DFT results

PBEsol predicts that a neutral germanium-on-silicon antisite defect (next to 1 Ge, 4 Si and 5 W) in W2GeSi3 (Cmmm, no. 65) (periodic cell with 24 atoms) has a density of states within about 0.4 eV of the Fermi energy of 0.169 states/eV per atom.
r²SCAN+D3(BJ) predicts that a phosphorus substitutional on carbon in Si3C2Ge (Imm2, no. 44) (25% P-doped) has a density of states within about 0.4 eV of the Fermi energy of 0.146 states/eV per atom.
LDA predicts that W2CoAl5 (P4/mmm) has a density of states within about 0.4 eV of the Fermi energy of 0.529 states/eV per atom, a spin polarization near the Fermi level of -36.09 % and a highest spin magnetic moment among all atomic sites of 1.152 μ_B.
PBE predicts that a scandium substitutional on niobium (3-fold site) in Al2Nb3Ti3C4 (P-3m1, no. 164) (16.7% Sc-doped) has a density of states within about 0.4 eV of the Fermi energy of 0.322 states/eV per atom.
r2SCAN predicts that a neutral Si vacancy (next to 1 Mo, 3 Nb, 9 Si and 1 Ti) in TiNb2MoSi8 (C222) (24-atom cell) has a density of states within about 0.4 eV of the Fermi energy of 0.362 states/eV per atom.
PBEsol gives PbNbS2 (P63/mmc, no. 194) (remark: doubtful) a density of states within about 0.4 eV of the Fermi energy of 0.320 states/eV per atom.
PBE+rVV10L gives a neutral tin vacancy in ReSnS4 (P-6m2, no. 187) (periodic cell with 24 atoms) a density of states within about 0.4 eV of the Fermi energy of 0.551 states/eV per atom.
r²SCAN+rVV10 gives a neutral nitrogen vacancy (next to 6 W) in MoW2N3 (P-6m2, no. 187) (periodic cell with 24 atoms) a density of states within about 0.4 eV of the Fermi energy of 0.481 states/eV per atom.